Computed values

* Ga₂Al₄N₃Sb₃ (P3m1, No. 156): r2SCAN DOS within ~0.4 eV of E_F 0.266 states/eV per atom
* ordered Cd₀.₂₅Mg₀.₇₅S₀.₇₅Te₀.₂₅ (P3m1, No. 156): LDA conduction-band effective mass 0.18 m_0